Computed values

[DFT-PBE] InGa2AlSb2As2 (#8), at a pressure of 2 GPa: calculated Eg = 0.00 eV
[PET-OMAD-S+D3(BJ) (machine-learned potential)] In2BN3 (Cmc21): compression modulus = 194 GPa
[HSE06@PBE] CdSnO2, 2D form, at the lattice parameters of PbSnO2: calculated smallest valence-to-conduction band gap at the same k-point = 2.133 eV
[rev-vdW-DF2] TaMoSe4 (#187): lattice constant a = 3.377 angstrom, unit-cell parameter c = 12.93 angstrom, volumetric mass density = 7.705 g cm⁻³, mean nearest-neighbour (NN) spacing = 2.573 angstrom, min. Se–1NN distance = 2.555 angstrom, maximum distance from Se to its first-shell neighbors = 2.592 angstrom